[optB86b-vdW] an antiparallel bilayer of PtS2 sliding from AbC AcB to AbC BaC stacking, at -4% biaxial strain, sites lettered from the bottom, anions in capitals (remark: not checked against measurements): peak shear stress between the layers = 477 MPa
[rev-vdW-DF2] bilayer MoS₂ (0° twist, sliding from AbA BcB to AbA CaC), vertical pressure Pz = 4 GPa, site labels in bottom-up order, uppercase anions (remark: not checked against measurements): peak shear stress between the layers = 1253 MPa
[r2SCAN+rVV10] a parallel bilayer of CdI2-type ZnBr2 on SnSe2 sliding from AbC AbC to AbC BcA stacking, sites lettered from the bottom, anions in capitals, strained to a common lattice (remark: not checked against measurements; rough, as the fitted sliding curve is poor; the shear stress is rough): τ_max for interlayer sliding out of AbC AbC stacking = 257 MPa
[r2SCAN+rVV10] bilayer of GaSe-type Ga2SSe (S-Ga-Ga-Se from the bottom) on SnS2 sliding from AbC AccA to AbC BaaB stacking, stacking order: bottom → top, anions: uppercase, in-plane lattices: strained to match (remark: not checked against measurements; the shear stress is rough): interlayer shear strength (τ_max) starting from AbC AccA stacking = 296 MPa
[LDA] an antiparallel bilayer of MgBr2 on HfSe2 sliding from AbC AcB to AbC BaC stacking, sites lettered from the bottom, anions in capitals, strained to a common lattice (remark: not checked against measurements): peak interlayer shear stress (AbC AcB start) = 310 MPa
[r2SCAN+rVV10] parallel bilayer of H-WTe2 on SnS2 sliding from AbC AbA to AbC BcB stacking, stacking order: bottom → top, anions: uppercase, in-plane lattices: strained to match (remark: not checked against measurements; rough, as the gap is nearly or fully closed): peak interlayer shear stress (out of AbC BcB stacking) = 478 MPa
[rev-vdW-DF2] parallel bilayer BN on the sliding pathway with initial state Ab Bc and final state Ab Ca, vertical pressure Pz = 8 GPa, site labels in bottom-up order, uppercase anions (remark: not checked against measurements): peak shear stress between the layers = 840 MPa
[r2SCAN+rVV10] an antiparallel bilayer of CdI2-type ZnBr2 sliding from AbC AcB to AbC BaC stacking, sites lettered from the bottom, anions in capitals (remark: not checked against measurements; rough, as the fitted sliding curve is poor; the shear stress is rough): peak shear stress between the layers = 216 MPa